Si₁₁C [P3m1] by optPBE-vdW → E_form 0.2 eV/atom
Y₂VPt₃ [R3̄m] by hybrid DFT (HSE06) → E_form -1.1 eV/atom
SrMgF4 [I41/a] by vdW-DF2 → E_form -4.1 eV/atom
NbAl₅ [P6₃22] by DFT (r2SCAN) → E_form -0.2 eV/atom
Hf2W3VC6 [P3m1] by SG4 → E_form -0.4 eV/atom
MoNi [P21/m] by mBEEF → E_form 0.0 eV/atom
IrCuSn₄ [P4/mmm] by DFT (LDA) (remark: doubtful: it includes the strain energy of another functional's geometry) → E_form -0.1 eV/atom
Sn₂Ge₄Si₃C₃ [P1] by MACE-MPA-0 (machine-learned potential) → E_form 0.5 eV/atom